Computed values

Within DFT-HSE06, substitutional Os on the Ga site in β-Ga₂O₃ (C2/m, No. 12) (charge +2, spin 3/2, on the Ga site with 6 O at a mean 2.00 Å, about Cs symmetry, nucleus: Os with 6 O at 1.92 to 2.00 Å, part of the defect and with the most spin) (remark: transition-metal guests' couplings missed their lab check; much of the isotropic part may be the PAW potential's error; the PAW potential made test molecules' isotropic parts too large; the orbital term is left out, and may be large; the isotropic part lacks core polarization; in a test radical the isotropic part was over 25% off the all-electron value) is found to have a ¹⁸⁹Os isotropic hyperfine coupling constant of -315 MHz.